{"formula": "bare ruthenium(0001)", "case": "reaction CH3S* + H2 → MeSH + H* at a full inhibitor layer of methanethiol (bound by MeSH → CH3S* + ½ H2; 6.3 per nm²), slab cell with a surface area of 1.57 nm²", "xc": "RPBE//r2SCAN+rVV10", "remark": "r2SCAN+rVV10 missed its lab check on layers' densities and losses", "activation barrier (from the adsorbed state) [eV]": 0.81, "transition-state energy (relative to the separated reactants) [eV]": 0.95, "largest barrier from a minimum on the path itself [eV]": 0.89, "reaction energy (from the separated reactants to the adsorbed products) [eV]": 0.68, "reaction energy (from the separated reactants to the separated products) [eV]": 0.38, "desorption energy of the gaseous product [eV]": -0.30}
{"formula": "amorphous HfO2 with 6.7 OH per nm²", "case": "reaction [C6H5N]H* + Y(MeCp)3 → [C6H5N]Y(MeCp)2* + MeCpH (Y(MeCp)3 = tris(methylcyclopentadienyl)yttrium) at a full inhibitor layer of aniline (bound by aniline + OH* → C6H6N* + H2O; 4.2 per nm²), 1.19 nm² cell", "xc": "rev-vdW-DF2//r2SCAN+rVV10", "remark": "not checked against measurements; from a constrained structure, not a true saddle; one patch of a glass that a learned potential made", "transition-state energy (relative to the separated reactants) [eV]": 3.09, "activation barrier (from the adsorbed state) [eV]": 3.86}